Calculated properties

crystal, symmetry, system, theory, result
vanadium tetrafluoride, "P2_1/c, #14", ferromagnetic (001) planes stacked antiferromagnetically, TPSSh, calculated E_g 2.72 eV
gamma-Cu9In4, -, pressure: 7.5 GPa, MN12-SX, DOS within ~0.4 eV of E_F 0.138 states/eV per atom